{"compound": "Na4RuIrO6", "space_group": "C2, no. 5", "method": "DFT (PBE)", "calculated band gap [eV]": 0.25}
{"compound": "Ni4GeSi3", "space_group": "R3, no. 146", "method": "vdW-DF-cx", "calculated band gap [eV]": 0.00}